Simulation summary

- HfO2 on In2O3 (both amorphous), In atom (bonded to 5 O at 2.08 to 2.18 Å; 2.5 Å from the defect's centre; 1.3 Å into the amorphous In2O3 from the interface) at an O vacancy with 2 N in place of 2 O beside it (charge +6; 1.3 Å into the amorphous In2O3 from the interface) in a stack: PBEsol ΔSCF on HSE06 geometries (remark: atoms' shifts narrowly missed their lab check; one small model of the interface; includes a wider rearrangement of the stack; an unsure alignment; atoms move off their sites) In 3d core-level shift with respect to the mean binding energy in the interior of a-In2O3 without the defect 0.33 eV, initial-state part of ΔE_B(In 3d) w.r.t. the mean E_B of interior sites in amorphous In2O3 with the defect absent 0.31 eV, final-state contribution to the In 3d core-level shift relative to the mean line inside defect-free amorphous In2O3 0.02 eV
- low-cristobalite SiO2(101) (single-silanol coverage: 4.9 nm⁻²), band of the bend of OH bonded to Si (mixed with the Si-O stretch of OH bonded to Si; motion of the slab's own bonds; 2 modes per cell) at the reacting site before the step O-H* + HfBr4 → O-HfBr3* + HBr, in-plane cell area of 1.6 nm²: r2SCAN+rVV10 (remark: such values missed their lab check in r2SCAN+rVV10) intensity-weighted average harmonic wavenumber 983 cm⁻¹
- zircon-type hafnium(IV) silicate, helium hopping between interstitial positions, path: the lowest for long-range travel along one line, charge 0: PBEsol (remark: not checked against measurements) migration energy ΔE_m 0.05 eV, activation volume for migration (positive when the barrier increases with pressure) 0.3 Å³, dE_m/dε for in-plane biaxial strain, (001) plane (ε > 0 in tension) -11 meV/%, strain derivative of the migration barrier for uniaxial stress along [100] (tensile strain positive) -5 meV/%
- H2O2* decomposition to 2 OH* on the (111) surface of iridium already carrying 1.9 cyclopentadienyl (Cp) groups per square nanometer, in-plane cell area 1.61 nm²: harmonic transition-state theory on RPBE//rev-vdW-DF2 (remark: the layer has a lower arrangement that the search missed; any barrier to entering the layer is left out) log10 γ (reaction probability per gas-phase collision with the surface, no blocking by the layer, 300 °C) -3.8
- amorphous Ga-Zn oxide (Ga:Zn = 2:1), Ga atom (bonded to 4 O; 3.70 Å from the defect) at an O vacancy with one H 2.3 Å away (charge -1; as H on metal; the missing O was bonded to 2 Ga and 1 Zn; the metals nearest to the vacant site are Zn at 1.2 Å, Ga at 1.7 Å, Ga at 2.5 Å, Ga at 3.0 Å and Ga at 3.1 Å): r2SCAN (remark: such values missed their lab check; a learned potential made the glass; metals trap two of the electrons; the sign means little, as η is near 1) C_Q(⁷¹Ga) 17.9 MHz, EFG asymmetry parameter η 0.90
- clean Ge(111)-(2×2) with adatoms, reaction Ga(CH3)3(g) → Ga(CH3)2* + CH3* (dissociative adsorption; Ga(CH3)2 goes to the Ge rest atom and CH3 to the Ge adatom) at an adatom and the nearest rest atom (bare Ge and bare Ge), A = 1.66 nm² per surface cell: transition-state theory on HSE06-D3(BJ)//r2SCAN+rVV10 (remark: r2SCAN+rVV10 missed its lab check on barriers) common logarithm of the rate constant in s⁻¹ for the adsorbed reactant to cross the barrier at 300 °C 9.9, common logarithm of the rate constant in s⁻¹ for the adsorbed reactant to cross the barrier at 400 °C 10.3, common logarithm of the rate constant in s⁻¹ for the adsorbed reactant to cross the barrier at 500 °C 10.7
- aminated monoclinic HfO2(001), with 3.8 bridging NH2 and 3.8 bridging OH per nm², reacted NF3 (split into F2N (on N) and F (on Hf)), coverage 0.95 per nm²: r2SCAN on r2SCAN+rVV10 geometries (remark: the surface is metastable, as it has a lower form; other products may be lower) change in the vacuum energy level from the adsorbate-free to the adsorbate-covered surface 0.46 eV
- near-surface outward diffusion of atomic H in the Sc-terminated ScSi(010) slab, a, b, c with c < a < b, 10.3 atoms of H per nm² adsorbed (6 per cell), weakest-bound atom's move from its most favourable site 2.15–4.3 Å below the surface to its most favourable site at most 2.15 Å below, the others remaining on the surface: BEEF-vdW on rescaled rev-vdW-DF2 geometries (remark: not checked against measurements) overall activation energy (no ZPE) 0.85 eV
- ordered Hf0.5Zr0.5O2 (No. 7), Si(Hf)–W(Hf) pair, polar orthorhombic phase, Hf and Zr in alternate (001) planes, charge -1, spin 3/2, about C1 symmetry, nucleus: Zr with 7 O at 2.05 to 2.28 Å, 3.42 Å from the atom with the most spin: HSE06 spin density integrated over the atom's Voronoi cell 0.013 electrons, atomic s spin population ρ_s (PAW sphere) 0.003 electrons, d-orbital spin population in the atom's PAW sphere 0.009 electrons
- Ru(0001) with 1 ML of H in fcc sites, C atom (in C16H41HfN4, which has no bond to the surface; bonded to 2 H, N and C; C-N 1.50 Å, C-C 1.52 Å; one of 3 alike) of reacted Hf(NEt2)4 (turned into C16H41HfN4 (with H from the slab, with no bond to the surface)), 0.63 nm⁻² coverage: PBEsol ΔSCF on r2SCAN+rVV10 geometries (remark: not checked against measurements; other products may be lower; the hole is probably overscreened in this small cell) core-level C 1s binding-energy shift (relative to C bonded to 2 H, N and C in gaseous Hf(NEt2)4, a mean over 8 such atoms, after adding the adsorbate-free surface's work function) 1.15 eV
- amorphous 2:1:3 indium-gallium-zinc oxide, nearest metal to an H on metal at interstitial H (charge -1): r2SCAN ΔSCF (remark: not checked against measurements; a learned potential made the glass; without the cell's charged background, about 0.2 eV higher per unit of positive charge; some sites include a lasting rearrangement of the glass; most sites probably have a lower form) Ga 2p core-level shift (CLS) averaged over 5 Ga sites and referenced to the mean Ga binding energy in the defect-free film -0.18 eV, Ga 2p BE shift vs. the defect-free film's Ga mean (lowest of 5 Ga sites) -0.42 eV, Ga 2p chemical shift with respect to the average Ga 2p binding energy in the defect-free film, highest of 5 sites where that atom is gallium 0.28 eV, In 3d core-level shift (CLS) averaged over 6 In sites and referenced to the mean In binding energy in the defect-free film -0.15 eV, In 3d BE shift vs. the defect-free film's In mean (lowest of 6 In sites) -0.31 eV, In 3d chemical shift with respect to the average In 3d binding energy in the defect-free film, highest of 6 sites where that atom is indium 0.01 eV
- threefold-coordinated Si atom with one dangling bond and three C neighbours, near the interface between Al2O3 and 4H-SiC(0001), 0.8 Å into the 4H-SiC from interface 1, the Si face, (0001), of 4H-SiC against Al2O3, total charge 0, reaction: Si• + NH3 → Si-NH2 + H: RPBE (remark: one path at one site in one model; an end point may not be fully relaxed; the path dips below its start; not checked against measurements) ΔE = E_final − E_initial -0.61 eV
- amorphous Ga-Zn-O with Ga:Zn = 1:5, O atom (bonded to 4 Zn at 1.95 to 2.07 Å), no defects, quench #6: LAK on r2SCAN geometries (remark: such values missed their lab check; a learned potential made the glass) ¹⁷O quadrupole coupling constant (C_Q) -1.66 MHz
- the aqueous cleavage of the Si-O bond of Si(OH)2-O in the ring Si(OH)2O(SiH2O)3 (a cluster model of SiO2) by OH⁻ with N(CH3)4⁺, 3 further explicit waters, etchant at 1 mol/L, its parts already together, associative path: r2SCAN-D4/SMD//B3LYP-D4 (remark: this method missed its lab check; the change with temperature is unreliable) log10 of the reaction rate per bond in 1/s from the Eyring equation at 80 °C with the preassociated etchant complex at 1 M 5.0
- solid Fe2(acac)3(hfac)2, molecular crystal, sp. gr. P-1, Z_prim = 2, one ordered configuration of the disordered crystal: rev-vdW-DF2 mean Fe-O bond length 2.049 Å, shortest H···H contact between neighboring molecules 2.09 Å, shortest intermolecular F···H distance 2.41 Å, shortest intermolecular O···H distance 2.48 Å, shortest intermolecular Fe···F distance 3.73 Å
- gas-phase proton-transfer reaction SiClF(CH3)2 + HF → SiClF2CH3 + CH4: PBE0-D3(BJ)//ωB97X-D3(BJ) (remark: the same calculation in ωB97M-V missed its lab check on activation energies) H(TS) − H(separated reactants) at 298 K on the singlet (S = 0) surface 132.7 kJ/mol
- fcc gold, migration of the Mo(Au)–V(Au) pair, path: the lowest for long-range travel: PBEsol (remark: this method missed its lab check) activation volume for migration (positive when the barrier increases with pressure) 3.8 Å³, minimum ∂E_m/∂ε_biax over orientations, (111) plane, tensile strain positive -26 meV/%, dE_m/dε for in-plane biaxial strain, (111) plane (ε > 0 in tension, max. over orientations) -25 meV/%, (∂E_m/∂ε)_min over orientations, uniaxial stress along [100], tension positive -69 meV/%, (∂E_m/∂ε)_max over orientations, uniaxial stress along [100], tension positive 30 meV/%
- ligand redistribution WH2Cl4(g) + SiH4(g) → WH3Cl3(g) + SiH3Cl(g): ωB97M-V//ωB97X-D3(BJ) Eckart transmission coefficient for the highest-energy transition state at 100 °C 1, Eckart transmission coefficient for the highest-energy transition state at 200 °C 1, Eckart transmission coefficient for the highest-energy transition state at 300 °C 1, Eckart transmission coefficient for the highest-energy transition state at 400 °C 1
- CH3CH2OH(ads) → CH3CHOH(ads) + H(ads) on Rh(111) with 1.3 nm⁻² of preadsorbed hexafluoroacetylacetonate, 1.57 nm² cell, hfac: hexafluoroacetylacetonate: r2SCAN+rVV10//rev-vdW-DF2 (remark: the same calculation in rev-vdW-DF2 missed its lab check on clean surfaces' barriers; any barrier to entering the layer is left out; the slab's lower magnetic state isn't used) TS energy vs. gas-phase reactant -0.63 eV
- amorphous 3:2:1 indium-gallium-zinc oxide, O atom (neighbours In at 2.01 Å (which has 5 O), In at 2.11 Å (5 O), In at 2.19 Å (5 O); 2.63 Å from the defect) at an O vacancy (charge +2; the missing O was bonded to 3 In and 1 Ga; nearest metals In at 2.3 Å, In at 2.4 Å, Ga at 2.4 Å, In at 2.5 Å and Ga at 3.7 Å): HSE06 ΔSCF on r2SCAN geometries (remark: not checked against measurements; a learned potential made the glass; without the cell's charged background, about 0.2 eV higher per unit of positive charge) O 1s binding energy relative to the average for oxygen in the defect-free film 0.34 eV
- hydroxylated monoclinic ZrO2(-111), with 4.5 bridging OH per nm², band of the O-H stretch of OH bonded to two Zr (one mode per cell) at the reacting site after the step O-H* + HfCl4 → O-HfCl3* + HCl, 1.3 nm² cell: PBEsol (remark: such values missed their lab check in r2SCAN+rVV10; the product may have lower forms) harmonic frequency 3598 cm⁻¹
- MoTe2 (2H polytype, P63/mmc) containing 2.6×10²⁰ Ta atoms per cm³ on 2% of its Mo lattice sites, bulk layered material, ordered neutral dopants, lattice constants fixed at pristine r2SCAN+rVV10 values, SOC neglected: LAK on r2SCAN+rVV10 geometries (remark: the same calculation in HSE06 missed its lab check) hole optical mass from rigid-band filling of the pure host to the same carrier concentration 1.13 mₑ, unscreened plasma frequency ħω_p (rigid-band model of the undoped host, same hole density) 0.562 eV
- CaCuSn (No. 44), DFT-r2SCAN optimised structure, a_0 < c_0 < b_0: r2SCAN + SOC specific Sharvin conductance, (001) plane 0.213 ×10¹⁵ S/m², specific Sharvin conductance, (100) plane 0.387 ×10¹⁵ S/m², specific Sharvin conductance, (010) plane 0.211 ×10¹⁵ S/m², specific Sharvin conductance, (110) plane 0.381 ×10¹⁵ S/m², specific Sharvin conductance, (101) plane 0.349 ×10¹⁵ S/m², specific Sharvin conductance, (011) plane 0.216 ×10¹⁵ S/m²
- wurtzite gallium mononitride, O(i), charge -2, C3v symmetry, local vibrational mode: the highest of 3 found about its light atoms, degenerate: PBEsol at r2SCAN's lattice harmonic vibrational frequency 834 cm⁻¹
- CuAu-I ordered In0.5Ga0.5As (No. 115), Be(Ga)–Si(In) pair, In and Ga in alternate (001) planes (the real alloy is mostly random), charge 0, C1 symmetry, local vibrational mode: the 4th highest of 6: r2SCAN harmonic vibrational frequency shift on substituting ³⁰Si for the defect's ²⁸Si -9.5 cm⁻¹
- HfC (Fm-3m), Pd migration by the vacancy mechanism, on C's site, paired with a vacancy of C: r2SCAN local magnetic moment on Pd in the most stable configuration 0 Bohr magnetons, relaxation volume in the lowest-energy state 15.4 Å³, minimum Pd-Hf distance in the ground state 2.48 Å, minimum Pd-C distance in the ground state 3.22 Å
- gas-phase dissociative electron attachment e⁻ + Mg(NH2)(NHtBu) → Mg(NHtBu) + NH2⁻: B2GP-PLYP-D3(BJ)//ωB97X-D3(BJ) (remark: not checked against measurements) thermodynamic energy threshold E_thr at 0 K 2.91 eV
- (001)-oriented polar orthorhombic ZrO2 (space group Pca2_1) between short-circuited (0001)-oriented zirconium electrodes, 8 cation monolayers, misfit taken up by straining the hcp Zr, atomically abrupt interfaces, no domain walls, polarization referred to the cubic fluorite structure: LDA on r2SCAN+rVV10 geometries (remark: the same calculation in HSE06 missed its lab check; the electrode is strained by up to 6.2%; an electrode reconstructed) Φ_n (P pointing away from the interface) 0.53 eV, electron barrier height for polarization directed toward the interface 0.40 eV
- clean GaAs(110), surface Ga atom (bonded to 3 As, and to C of the adsorbate; 0.3 Å below the adsorbate-free surface's top heavy atom) beside intact adsorbed hexafluorobutadiene, 0.74 nm⁻² coverage: r2SCAN ΔSCF on r2SCAN+rVV10 geometries (remark: its lab check passed, but had no case like this; its calibration, in a metal, may not carry over) Ga 2p3/2 binding energy (referenced to the vacuum level of the adsorbate-free surface, calibrated to one measured line) 1121.69 eV
- CH3C(CH3)NC(CH2)NCH(CH2)CH2 adsorbed on Ni/Si-terminated NiSi(010) (axes b < a < c): rev-vdW-DF2 Bader charge on the adsorbate (net) -2.72 e, ΔΦ (after minus before adsorption) at one adsorbate per 1.73 nm² -0.63 eV, highest harmonic vibrational frequency of the adsorbate 3194 cm⁻¹
- luzonite Ga0.75Al0.25As (No. 215), Ta(Ga), atomically ordered alloy: DD-RSH-CAM r_min(Ta–As), charge state q = +1 2.50 Å, tantalum displacement from the lattice site in the +1 charge state 0.02 Å, r_min(Ta–As), charge state q = 0 2.52 Å, tantalum displacement from the lattice site in the 0 charge state 0.01 Å
- SiH3(NMe2) adsorbed on bare 4H-SiC(11-20), adsorbed without dissociation, 0.93/nm²: r2SCAN+rVV10 (remark: at best metastable, as a reacted form is lower in r2SCAN+rVV10) shortest N(adsorbate)-Si(surface) bond length 1.99 Å, maximum adsorption-induced Si–N bond length change 0.109 Å, maximum adsorption-induced C–N bond length change 0.059 Å, maximum adsorption-induced Si–H bond length change 0.026 Å